We ran rVV10 on ErHCl (R-3m, No. 166) and found that its formation energy is -1.63 eV per atom.